Computed values

PBEsol ΔSCF on r²SCAN geometries predicts that Al on Ga's site next to a vacancy of Ga in InGaZnO4 (space group P2/m) (Ga and Zn ordered in rows, charge -3, atom: O with 1 Al at 1.73 Å and 2 Zn at 1.88 to 2.01 Å, 1.7 Å from the defect) (remark: such values missed their lab check) has an O 1s XPS chemical shift vs. the equivalent site in the defect-free crystal of -2.14 eV and an O 1s binding energy minus its site-averaged value in the defect-free lattice of -1.87 eV. PBEsol ΔSCF on r²SCAN+rVV10 geometries gives an O atom (in C4H15HfN2O3Si; bonded to Si and Hf; accepting an H bond from O) of the adsorbed product of the step Hf-O-H* + SiH(NMe2)3 → Hf-O-SiH(NMe2)2* + HNMe2 (earlier: HfCl4 binds at O-H and loses Cl as HCl, then H2O replaces the grafted group's Cl with OH, releasing HCl (three times)) on OH-terminated α-cristobalite SiO2(101) bearing 4.9 single Si–OH groups per square nanometer (surface coverage 0.61 nm⁻²) (remark: not checked against measurements; the product may have lower forms) an O 1s core-level shift with respect to O bound to 2 H atoms in gaseous H2O of -3.05 eV. r²SCAN ΔSCF on HSE06 geometries predicts that an O atom (bonded to 3 Zr at 2.05 to 2.17 Å; 2.3 Å from the defect's centre; 0.8 Å into the amorphous ZrO2 from the interface) at interstitial H (charge -1; 0.1 Å into the amorphous Al2O3 from the interface) in a stack of amorphous Al2O3 with an amorphous ZrO2 overlayer (remark: atoms' shifts narrowly missed their lab check; one small model of the interface) has an O 1s binding energy shift relative to the average inside the defect-free amorphous ZrO2 of -0.14 eV.